With r2SCAN-D4//PBE0-D3(BJ), we obtain for the gas-phase reaction Ta(NtBu)(OtBu)3 → Ta(NtBu)(OH)(OtBu)2 + Me2C=CH2 (remark: not checked against measurements) a reaction enthalpy at 298 K of 78.0 kJ mol⁻¹.
Calculations on the gas-phase reaction Al(CH3CH(CH3)O)(CH3)2 + B(OH)(OSiH3)2 → Al(OB(OSiH3)2)(CH3CH(CH3)O)(CH3) + CH4 (second reactant: a molecular model of boron's hydroxyl; surface modeled: silica) with PBE0-D3(BJ)//ωB97X-D3(BJ) (remark: not checked against measurements; the new group bends back onto the metal, which a surface may not allow) yield an enthalpy of reaction at 298 K of -165.9 kJ mol⁻¹.
Calculations on the gas-phase reaction HfCp(NMe2)3 + NH3 → HfCp(NH2)(NMe2)2 + HNMe2 with PBE0-D3(BJ) (remark: not checked against measurements) yield a reaction enthalpy at 298 K of 1.0 kJ mol⁻¹ and a reaction entropy at 298 K and 1 bar of 25 J/(mol K).
With r2SCAN-D4//PBE0-D3(BJ), we obtain for the gas-phase reaction Zr(MeCp)2Me(OMe) + H2O → Zr(MeCp)2Me(OH) + MeOH (remark: not checked against measurements) a reaction enthalpy at 298 K of 10.9 kJ mol⁻¹.
With ωB97M-V//PBE0-D3(BJ) in PySCF, we obtain for the gas-phase reaction SeBr2 + H2O → SeBr(OH) + HBr (remark: not checked against measurements) a reaction enthalpy at 298 K of 56.3 kJ mol⁻¹.
Calculations on the gas-phase reaction GaH2(nPr) → GaH + C3H8 with r2SCAN-D4//PBE0-D3(BJ) (remark: not checked against measurements) yield a reaction enthalpy at 298 K of 58.3 kJ mol⁻¹.
Calculations on the gas-phase reaction Mn(EtCp)2 + H2O → Mn(EtCp)(OH) + EtCpH with r2SCAN-D4//PBE0-D3(BJ) (remark: not checked against measurements; the functionals disagree widely; a ground state's spin is unsure) yield a reaction enthalpy at 298 K of 57.1 kJ mol⁻¹.
Calculations on the gas-phase reaction Br2 → 2 Br with r2SCAN+rVV10//PBE0-D3(BJ) (remark: not checked against measurements) yield a reaction enthalpy at 298 K of 195.3 kJ mol⁻¹.
With r2SCAN-D4//PBE0-D3(BJ), we obtain for the gas-phase reaction Bi(OMe)3 + NH3 → Bi(NH2)(OMe)2 + MeOH (remark: not checked against measurements) a reaction enthalpy at 298 K of 35.7 kJ mol⁻¹.
With ωB97M-V//PBE0-D3(BJ), we obtain for the gas-phase reaction HfEt4 + H2S → HfEt3(SH) + C2H6 (remark: not checked against measurements) a reaction enthalpy at 298 K of -150.1 kJ mol⁻¹, a Gibbs free energy change of the reaction at 298 K and 1 bar of -150 kJ mol⁻¹, a Gibbs free energy change of the reaction at 500 K and 1 bar of -150 kJ mol⁻¹ and a Gibbs free energy change of the reaction at 700 K and 1 bar of -150 kJ mol⁻¹.
With optB88-vdW//PBE0-D3(BJ), we obtain for the gas-phase reaction Al(N(CH3)2)2(Me-amd) → Al(N(CH3)2)(Me-amd) + N(CH3)2 (Me-amd: N,N'-dimethylacetamidinate) (remark: not checked against measurements) a reaction enthalpy at 298 K of 369.6 kJ mol⁻¹.
Calculations on the gas-phase reaction SeH(NiPr2) → SeH2 + iPrN=CMe2 with r2SCAN-D4//PBE0-D3(BJ) (remark: not checked against measurements) yield a reaction enthalpy at 298 K of -16.7 kJ mol⁻¹.
Calculations on the gas-phase reaction Al(Me-amd)(CH3)2 → Al(CH3NC(CH3)NCH2)(CH3)2 + H (Me-amd: N,N'-dimethylacetamidinate) with ωB97M(2)//PBE0-D3(BJ) (remark: not checked against measurements) yield a reaction enthalpy at 298 K of 369.0 kJ mol⁻¹.
Calculations on the gas-phase reaction C2H4 → CH2CH + H with r2SCAN-D4//PBE0-D3(BJ) yield a reaction enthalpy at 298 K of 439.4 kJ mol⁻¹.
Calculations on the gas-phase reaction Ru(Me-amd)2(CO)2 + NH3 → Ru(NH2)(Me-amd)(CO)2 + HMe-amd (Me-amd: N,N'-dimethylacetamidinato) with ωB97M(2)//PBE0-D3(BJ) (remark: not checked against measurements) yield a reaction enthalpy at 298 K of 130.5 kJ mol⁻¹.
With ωB97M-V//PBE0-D3(BJ), we obtain for the gas-phase reaction Mg(NEt2)2 → MgH(NEt2) + EtN=CHMe (remark: not checked against measurements) a reaction enthalpy at 298 K of 127.2 kJ mol⁻¹, a Gibbs free energy change of the reaction at 298 K and 1 bar of 73 kJ mol⁻¹, a Gibbs free energy change of the reaction at 500 K and 1 bar of 33 kJ mol⁻¹ and a Gibbs free energy change of the reaction at 700 K and 1 bar of -8 kJ mol⁻¹.
With CCSD(T)//ωB97X-D3(BJ), we obtain for the abstraction IrF6(g) + SiCl3(g) → IrF5(g) + SiCl3F(g) (remark: the same calculation in ωB97M-V missed its lab check on transition metals' reaction enthalpies; a ground state's spin is unsure; strong spin-orbit coupling is left out) an enthalpy of reaction at 298 K of -334.0 kJ mol⁻¹.
Calculations on the gas-phase oxidative addition Ir(hfac)(CO) + NH3 → IrH(hfac)(NH2)(CO) (hfac: hexafluoroacetylacetonate) with PW6B95-D3(BJ)//ωB97X-D3(BJ) (remark: the same calculation in ωB97M-V missed its lab check on transition metals' reaction enthalpies; a species has a lower, rearranged form) yield an enthalpy of reaction at 298 K of -128.7 kJ mol⁻¹.
Calculations on the gas-phase reaction cyclo[C(CH3)(SiI3)CHCHCHCH] → cyclo[C(CH2)CHCHCHCH] + SiHI3 with rev-vdW-DF2//PBE0-D3(BJ) (remark: not checked against measurements) yield a reaction enthalpy at 298 K of 123.5 kJ mol⁻¹.
With ωB97M-V//ωB97X-D3(BJ), we obtain for the gas-phase protolysis WH2Cp2 + N2H4 → WH(NH2NH)Cp2 + H2 (remark: this method missed its lab check on transition metals' reaction enthalpies) an enthalpy of reaction at 298 K of 43.5 kJ mol⁻¹, a reaction free energy ΔG at 100 °C and 1 bar of 57.9 kJ mol⁻¹, a reaction free energy ΔG at 200 °C and 1 bar of 61.4 kJ mol⁻¹, a reaction free energy ΔG at 300 °C and 1 bar of 64.6 kJ mol⁻¹ and a reaction free energy ΔG at 400 °C and 1 bar of 67.5 kJ mol⁻¹.
With ωB97M-V//PBE0-D3(BJ), we obtain for the gas-phase reaction Al(N(CH3)2)2(hfac) → Al(N(CH3)2)(hfac) + N(CH3)2 (hfac: hexafluoroacetylacetonate) (remark: not checked against measurements) a reaction enthalpy at 298 K of 288.8 kJ mol⁻¹.
Calculations on the gas-phase reaction Si(CH3)2(N(CH3)2)2 + Si(NH2)4 → Si(CH3)2(NH2)(N(CH3)2) + Si(NH2)3(N(CH3)2) (second reactant: a molecular model of an amino group; surface modeled: silicon nitride) with ωB97M-V//ωB97X-D3(BJ) (remark: not checked against measurements) yield an enthalpy of reaction at 298 K of 5.7 kJ mol⁻¹, a reaction free energy ΔG at 100 °C and 1 bar of -2.4 kJ mol⁻¹, a reaction free energy ΔG at 200 °C and 1 bar of -4.8 kJ mol⁻¹, a reaction free energy ΔG at 300 °C and 1 bar of -7.3 kJ mol⁻¹ and a reaction free energy ΔG at 400 °C and 1 bar of -9.8 kJ mol⁻¹.
Calculations on the gas-phase reaction Ni(PF3)4 → Ni(PF3)3 + PF3 with ωB97M(2)//PBE0-D3(BJ) (remark: the same calculation in ωB97M-V missed its lab check) yield a reaction enthalpy at 298 K of 188.3 kJ mol⁻¹.
Calculations on the gas-phase reaction SiF3I → SiF3 + I with r2SCAN-D4//PBE0-D3(BJ) yield a reaction enthalpy at 298 K of 316.5 kJ mol⁻¹.
Calculations on the gas-phase reaction Ir(allyl)(CO)2 + H2 → IrH(CO)2 + propene with CCSD(T)//PBE0-D3(BJ) (remark: not checked against measurements) yield a reaction enthalpy at 298 K of 127.4 kJ mol⁻¹.
Calculations on the gas-phase abstraction Ru(CH2CHCHCH2)(PhEt) + Cl → Ru(cyclo[C(CHCH3)CHCHCHCHCH])(CH2CHCHCH2) + HCl (PhEt: ethylbenzene) with PBE0-D3(BJ)//ωB97X-D3(BJ) (remark: the same calculation in ωB97M-V missed its lab check on transition metals' reaction enthalpies) yield an enthalpy of reaction at 298 K of -65.0 kJ mol⁻¹.
With PW6B95-D3(BJ)//ωB97X-D3(BJ), we obtain for the gas-phase ligand exchange MoCp(CO)2(NO) + AlCl3 → MoCl(CO)2(NO) + AlCpCl2 (remark: not checked against measurements) an enthalpy of reaction at 298 K of 143.5 kJ mol⁻¹.
Calculations on the gas-phase reaction SiH2Cl2 → SiHCl2 + H with PBE0-D3(BJ) (remark: not checked against measurements) yield a reaction enthalpy at 298 K of 362.4 kJ mol⁻¹ and a reaction entropy at 298 K and 1 bar of 124 J/(mol K).
With PBE0-D3(BJ), we obtain for the gas-phase reaction Zr(iPr)(NMe2)3 → ZrH(NMe2)3 + propene (remark: not checked against measurements) a reaction enthalpy at 298 K of 109.4 kJ mol⁻¹ and a reaction entropy at 298 K and 1 bar of 165 J/(mol K).
Calculations on the addition reaction WO2Cl2 + BH3 → WH(O)(BH2O)Cl2 in the gas phase with PBE0-D3(BJ)//ωB97X-D3(BJ) (remark: not checked against measurements) yield an enthalpy of reaction at 298 K of -102.1 kJ mol⁻¹.
Calculations on the gas-phase reaction CH3C(CH3)NH → CH3C(CH3)N + H with RPBE//PBE0-D3(BJ) (remark: not checked against measurements) yield a reaction enthalpy at 298 K of 351.5 kJ mol⁻¹.
Calculations on the addition reaction MoO2I2 + HI → MoO(OH)I3 in the gas phase with CCSD(T)//ωB97X-D3(BJ) (remark: not checked against measurements) yield an enthalpy of reaction at 298 K of 9.9 kJ mol⁻¹.